Calculations on SnPtS$_4$ (space group P2/m) with MACE-MPA-0+D3(BJ) (machine-learned potential) yield a B$_0$ of 51 GPa. With MACE-MPA-0 (machine-learned potential), we obtain for the neutral Be self-interstitial (Be$_{\mathrm{i}}$) in alpha-beryllium chloride (space group Ibam) (30-atom supercell, Be-rich conditions) (remark: doubtful: it includes the strain energy of another functional's geometry) a formation enthalpy of 3.31 eV. Calculations on In$_4$Sb$_2$AsP (space group P$\bar{4}$2m) with PET-OMAD-S (machine-learned potential) yield a mean atomic volume of 30.5 A^3/atom. With PBE, we obtain for the (11-20) surface of BeTiB (space group P-6m2) (6.6 Å film) a surface energy of 3.29 J m-2. As measured, bulk BN (cubic, F-43m) has a band gap of 6.4 eV. With PBE, we obtain for the (110) face of zinc-blende boron nitride (7.7 Å thick layer) a calculated energy band gap of 2.45 eV. Calculations on the (11$\bar{2}$0) face of TaSi$_2$C$_3$ (space group P3m1) (9.5 Å thick layer) with LDA (remark: doubtful: it includes the strain energy of another functional's geometry) yield a surface energy of 2.51 J m-2. Calculations on Y$_4$As$_2$S$_3$ (space group P$\bar{6}$m2) with SevenNet-l3i5 (machine-learned potential) yield a mean atomic volume of 25.7 A^3/atom. With revTPSS, we obtain for the (110) face of CsKSe (space group F$\bar{4}$3m) (14.2 Å thick layer) (remark: doubtful: it includes the strain energy of another functional's geometry) a surface energy of 0.16 J m-2. With AM05, we obtain for the (100) surface of HfTiN (space group Pmn21) (4.7 Å film) an electron work function of 2.92 eV. With PBE, we obtain for gadolinium indate (space group C2/m) a mean separation ⟨d⟩ between gadolinium and its 6 closest neighbors of 2.357 angstrom. With r2SCAN+rVV10, we obtain for RhAl2 (space group P4/mmm) a DOS within ~0.4 eV of E$_F$ of 0.346 states/eV per atom. With LDA, we obtain for Ni-site Zn (ZnNi) in LaNiBN (space group P4/nmm) (1 of 8 replaced) a DOS within ~0.4 eV of E$_F$ of 0.407 states/eV per atom. With PBEsol, we obtain for the neutral Ga vacancy (VGa) (site 2 of 2) in defect chalcopyrite manganese thiogallate (supercell size: 35 atoms) a total spin magnetic moment of the cell of 22 μB and a maximum site-projected spin moment of 4.061 μB. Calculations on the (110) face of MnPtSb (space group F$\bar{4}$3m) (4.4 Å thick layer) with LDA yield a DOS within ~0.2 eV of E$_F$ of 0.625 states/eV per atom, a degree of spin polarisation around E$_F$ of 71.50 % and a maximum site-projected spin moment of 3.918 μB. With PBEsol, we obtain for a sheet of HfZrSn2N4Cl4 a ⟨d$_{NN}$⟩ of 2.296 angstrom, a vertical distance between the top and bottom atoms of 6.408 angstrom, a length of lattice vector a of 3.480 angstrom, a lattice parameter b of 6.328 angstrom, a mean separation ⟨d⟩ between zirconium and its 4 closest neighbors of 2.162 angstrom and a mean separation ⟨d⟩ between hafnium and its 4 closest neighbors of 2.156 angstrom. With PBE+SOC, we obtain for the (110) face of NaPb (space group P4/mmm) (9.5 Å thick layer) a calculated energy band gap of 0.00 eV.